Simulation summary

O2SnZn (Imma, orthorhombic) by HSE06+D3 => volume 16.9 Å³/atom
Mo7Ta (Immm, orthorhombic) by r2SCAN => volume 15.9 Å³/atom
Mg3STe2 (P3m1, trigonal) by GAM => volume 31.0 Å³/atom
Mg2AgF5 (Cmcm), +1% biaxial strain in the (001) plane by PBEsol => volume 12.6 Å³/atom